Calculations on fluorite-type nickel disilicide (111) on wurtz-stannite AgCd₂GaS₄(100) with r2SCAN+rVV10 yield a shortest distance across of 2.19 Å and an interface dipole of 0.16 eV.